Computed values

compound  space group  case  functional  remark  result
intermetallic Ta4W  I4/m  (100) facet, 3.6 Å thick  r2SCAN  -  D(E) averaged from about 0.2 eV below to about 0.2 eV above EF 1.264 states/eV per atom
silver vanadium titanium sulfide Ag2V2TiS6  C2/m  -  r2SCAN  -  D(E) averaged from about 0.4 eV below to about 0.4 eV above EF 0.458 states/eV per atom
intermetallic ScFeAl2  P4/mmm  -  PBEsol+DMFT  -  highest long-lived on-site d-electron moment in the paramagnetic (PM) phase 0.326 μB; largest instantaneous d-shell magnetic moment 1.661 μB
ZrInTe  I4/mmm  (100) surface, 8.0 Å film  HSE12s  -  theoretical bandgap 0.00 eV
cadmium diarsenide (CdAs2)  I4_122  Sb_As, 1 of 16 replaced  PBEsol  -  substitutional energy 0.17 eV
Ga6As5Sb  Pm  In_Ga (site 2 of 6), 1 of 24 replaced  SevenNet-l3i5 (machine-learned potential)  -  substitutional energy 0.22 eV
ordered Hf0.25Zr0.25Ti0.5Te2  C2/m  -  LDA  doubtful: it includes the strain energy of another functional's geometry  formation energy -0.77 eV per atom
Fr2NbBr6  Fm-3m  (110) surface, 15.2 Å film  r2SCAN  -  electron work function 4.28 eV
intermetallic PtCu2  -  film with its surfaces parallel to the (001) planes, slab thickness of about 11 Å  HSE06  -  theoretical bandgap 0.00 eV
rhombohedral cadmium metastannate  -  Rh_Sn, 1 of 8 replaced  PET-OMat-S (machine-learned potential)  -  substitutional energy 3.21 eV
Y3PS2  P-3m1  S_P^0, supercell size: 24 atoms  PBEsol  -  D(E) averaged from about 0.4 eV below to about 0.4 eV above EF 0.378 states/eV per atom
SrCaNI  R-3m  (11-20) facet, 9.6 Å thick  MS0  doubtful: it includes the strain energy of another functional's geometry  surface energy per unit area 0.56 J m⁻²
In4Al2P3Sb3  R3  -  PBEsol  -  theoretical bandgap 0.00 eV
Sn3Ge2Se10  C2/m  sheet, 2 layers  r2SCAN  -  ionisation energy 6.11 eV
D024 TiPt3  P63/mmc  Na substituting for Pt (site 1 of 2), 8.33% Na  r2SCAN  doubtful: the average over energy may be far from the value at the Fermi level itself, and can even change the other way  D(E) averaged from about 0.4 eV below to about 0.4 eV above EF 0.485 states/eV per atom
monoclinic Nb6C5  C2/m  In substituting for Nb (site 1 of 2), 1 in 18  HSE06  -  substitutional energy 4.96 eV